Calculated properties

Q: What does DFT (r2SCAN) give for tetragonal SnAu2Y (I4/mmm)?
A: The energy of formation is -0.7 eV per atom.